At the r²SCAN on HSE06 geometries level, N on O's site next to N on O's site in rutile GeO2 (P42/mnm) (charge 0, spin 1, about C2h symmetry, nucleus: O with 3 Ge at 1.88 to 1.90 Å, 2.47 Å from the atom with the most spin, mean of 2 alike) (remark: in a test radical the isotropic part was over 25% off the all-electron value) shows an isotropic ¹⁷O hyperfine coupling a of 2.93 MHz and an axial ¹⁷O hyperfine coupling b (A∥ = a + 2b) of -0.84 MHz. At the DD-PBE0 on HSE06 geometries level, a defect pair of a strontium substitutional on hafnium and a tantalum substitutional on hafnium in HfZrO4 (Pc) (polar orthorhombic phase, Hf and Zr in alternate (001) planes, charge 0, spin 1/2, about C1 symmetry, nucleus: O with 2 Hf at 2.03 to 2.14 Å and 1 Zr at 2.16 Å, 4.56 Å from the atom with the most spin) (remark: this charge is never the stable one) shows an isotropic ¹⁷O hyperfine coupling a of -2.89 MHz, an axial ¹⁷O hyperfine coupling b (A∥ = a + 2b) of -3.25 MHz, a quadrupole coupling eQVzz/h of ¹⁷O of 1.50 MHz and a net spin on the atom (in its Voronoi cell) of 0.018 electrons. At the PBEsol on HSE06 geometries level, Ge on Si's site next to Hf on Si's site in alpha-quartz SiO2 (P3221) (charge -1, spin 1/2, about C1 symmetry, nucleus: O with 1 Ge at 1.79 Å and 1 Hf at 1.92 Å, 1.79 Å from the atom with the most spin) (remark: a lower, rearranged state exists) shows an isotropic ¹⁷O hyperfine coupling a of -12.9 MHz, an axial ¹⁷O hyperfine coupling b (A∥ = a + 2b) of -4.81 MHz, a quadrupole coupling eQVzz/h of ¹⁷O of -3.61 MHz and a net spin on the atom (in its Voronoi cell) of 0.030 electrons. At the HSE level, Pt on Al's site in α-Al2O3 (R-3c) (charge +2, spin 1/2, about C1 symmetry, nucleus: O with 3 Al at 1.87 to 2.02 Å and 1 Pt at 1.96 Å, 1.96 Å from the atom with the most spin, mean of 2 alike) shows an isotropic ¹⁷O hyperfine coupling a of -4.02 MHz, an axial ¹⁷O hyperfine coupling b (A∥ = a + 2b) of -7.05 MHz, a quadrupole coupling eQVzz/h of ¹⁷O of -7.15 MHz, a field-gradient asymmetry η of 0.43, a net spin on the atom (in its Voronoi cell) of 0.036 electrons and a net s spin on the atom (in its PAW sphere) of 0.001 electrons. At the DD-PBE0 on HSE06 geometries level, F on O's site next to F on O's site in ZrSiO4 (I41/amd) (charge +1, spin 1/2, about C2 symmetry, nucleus: O with 1 Si at 1.61 Å and 2 Zr at 2.14 to 2.20 Å, 2.14 Å from the atom with the most spin, mean of 2 alike) (remark: this charge is never the stable one) shows an isotropic ¹⁷O hyperfine coupling a of 5.87 MHz, an axial ¹⁷O hyperfine coupling b (A∥ = a + 2b) of -3.06 MHz and a net spin on the atom (in its Voronoi cell) of 0.047 electrons. At the DD-PBE0 on HSE06 geometries level, an osmium substitutional on hafnium in m-HfO2 (charge -3, spin 1/2, about C1 symmetry, nucleus: O with 3 Hf at 2.05 to 2.14 Å, 3.21 Å from the atom with the most spin) (remark: this charge is never the stable one) shows an isotropic ¹⁷O hyperfine coupling a of -1.84 MHz, an axial ¹⁷O hyperfine coupling b (A∥ = a + 2b) of -0.96 MHz, a quadrupole coupling eQVzz/h of ¹⁷O of 0.96 MHz and a net spin on the atom (in its Voronoi cell) of 0.005 electrons. At the r²SCAN on HSE06 geometries level, a defect pair of a gallium substitutional on zirconium and the oxygen vacancy in m-ZrO2 (charge -2, spin 1/2, on the O site with 3 Zr at a mean 2.09 Å, about C1 symmetry, nucleus: O with 3 Zr at 2.04 to 2.18 Å, 3.82 Å from the atom with the most spin) (remark: in a test radical the isotropic part was over 25% off the all-electron value) shows an isotropic ¹⁷O hyperfine coupling a of -6.37 MHz and an axial ¹⁷O hyperfine coupling b (A∥ = a + 2b) of -0.84 MHz. At the PBEsol on HSE06 geometries level, a defect pair of a fluorine substitutional on oxygen and a fluorine substitutional on oxygen in MgO (charge +1, spin 1/2, about D2h symmetry, nucleus: O with 6 Mg at 2.09 to 2.12 Å, 3.64 Å from the atom with the most spin, mean of 8 alike) (remark: this charge is never the stable one) shows an isotropic ¹⁷O hyperfine coupling a of -20.6 MHz, an axial ¹⁷O hyperfine coupling b (A∥ = a + 2b) of -0.24 MHz and a net spin on the atom (in its Voronoi cell) of 0.005 electrons.